First-principles data

amorphous mixed oxide of indium, gallium and zinc in the atomic proportions 2:1:1, Ga atom (bonded to 4 O at 1.79 to 1.92 Å), defect-free, quenched sample 2; r²SCAN with semicore states (remark: such values missed their lab check; a learned potential made the glass); gallium-71 quadrupolar coupling C_Q 20.7 MHz
underdense amorphous InGaZnO4 of density 5.24 g/cm³, Ga atom (bonded to 4 O; 3.77 Å from the defect) at an O vacancy holding one H (charge -1; as H on metal; the missing O was bonded to 2 Ga and 2 Zn; nearest metals Ga at 1.8 Å, Zn at 2.5 Å, Ga at 2.9 Å, In at 3.3 Å and Zn at 3.5 Å); LAK on r²SCAN geometries (remark: such values missed their lab check; a learned potential made the glass; it may ionize in a larger cell; metals trap two of the electrons, and in HSE06 such forms are almost never as stable as charge +1; includes a lasting rearrangement of the glass); gallium-71 quadrupolar coupling C_Q -11.9 MHz
amorphous Ga-Zn mixed oxide with a molar Ga-to-Zn ratio of 1:1, Ga atom (neighbours O at 1.81, 1.86, 1.89, 2.06 and 2.13 Å; nearest metal Ga at 2.78 Å; 2.4 Å from the defect) at interstitial H (charge +1; as a hydroxyl; nearest metals Ga at 2.4 Å, Ga at 2.4 Å, Ga at 2.9 Å, Ga at 3.1 Å and Ga at 3.7 Å); DFT-r2SCAN (remark: such values missed their lab check; a learned potential made the glass); gallium-71 quadrupolar coupling C_Q 20.7 MHz; ηQ 0.25
amorphous In-Ga-Zn oxide (In:Ga:Zn = 1:3:2), Ga atom (bonded to 4 O; 2.70 Å from the defect) at interstitial H (charge -1; as H on metal; nearest metals In at 1.8 Å, Ga at 2.7 Å, Ga at 2.7 Å, Zn at 2.8 Å and Zn at 2.9 Å); LAK on r²SCAN geometries (remark: such values missed their lab check; a learned potential made the glass; usually not the lowest form at this charge); gallium-71 quadrupolar coupling C_Q -12.5 MHz
amorphous In-Ga-Zn oxide (In:Ga:Zn = 1:2:1), Ga atom (bonded to 4 O at 1.82 to 1.88 Å), defect-free, quenched sample 2; LAK on r²SCAN geometries (remark: such values missed their lab check; a learned potential made the glass); gallium-71 quadrupolar coupling C_Q 10.8 MHz
amorphous In-Ga oxide (In:Ga = 3:1), Ga atom (bonded to 4 O; to 5 O without the defect; 2.16 Å from the defect) at an O vacancy (charge +2; the missing O was bonded to 4 In and 1 Ga; nearest metals Ga at 2.2 Å, In at 2.2 Å, In at 2.4 Å, In at 2.5 Å and In at 2.6 Å); DFT-r2SCAN (remark: such values missed their lab check; a learned potential made the glass; includes a lasting rearrangement of the glass); gallium-71 quadrupolar coupling C_Q 25.5 MHz; ηQ 0.12
amorphous mixed oxide of indium, gallium and zinc in the atomic proportions 4:2:3, Ga atom (with a share of the trapped electrons; neighbours O at 1.87, 1.90 and 1.97 Å; nearest metal In at 2.65 Å; 1.51 Å from the defect) at an O vacancy (charge 0; the missing O was bonded to 1 In and 2 Ga; nearest metals Ga at 1.5 Å, In at 1.7 Å, Ga at 2.9 Å, In at 3.0 Å and Zn at 3.2 Å); HSE06 on r²SCAN geometries (remark: such values missed their lab check; a learned potential made the glass); gallium-71 quadrupolar coupling C_Q 24.3 MHz; ηQ 0.83
amorphous Ga-Zn mixed oxide with a molar Ga-to-Zn ratio of 5:1, Ga atom (bonded to 5 O at 1.90 to 1.99 Å) (the lower in coupling of 2 such), defect-free, quenched sample 2; r²SCAN with semicore states (remark: such values missed their lab check; a learned potential made the glass); gallium-71 quadrupolar coupling C_Q -15.4 MHz
amorphous-phase Ga2O3, Ga atom (bonded to 5 O at 1.87 to 2.06 Å), defect-free, quenched sample 2; LAK on r²SCAN geometries (remark: such values missed their lab check; a learned potential made the glass); gallium-71 quadrupolar coupling C_Q 10.0 MHz
amorphous In-Ga mixed oxide with a molar In-to-Ga ratio of 1:5, Ga atom (bonded to 4 O at 1.82 to 1.88 Å) (the highest in coupling of 3 such), defect-free, quenched sample 1; DFT-r2SCAN (remark: such values missed their lab check; a learned potential made the glass); gallium-71 quadrupolar coupling C_Q -9.1 MHz; ηQ 0.68
amorphous mixed oxide of indium, gallium and zinc in the atomic proportions 3:1:2, Ga atom (bonded to 4 O at 1.80 to 1.86 Å), defect-free, quenched sample 3; HSE06 on r²SCAN geometries (remark: such values missed their lab check; a learned potential made the glass); gallium-71 quadrupolar coupling C_Q -11.2 MHz
amorphous mixed oxide of indium, gallium and zinc in the atomic proportions 5:1:6, Ga atom (bonded to 4 O; 3.42 Å from the defect) at interstitial H (charge -1; as H on metal; nearest metals Zn at 1.7 Å, Zn at 1.8 Å, Zn at 2.7 Å, Zn at 3.1 Å and Zn at 3.2 Å); HSE06 on r²SCAN geometries (remark: such values missed their lab check; a learned potential made the glass; usually not the lowest form at this charge); gallium-71 quadrupolar coupling C_Q -10.7 MHz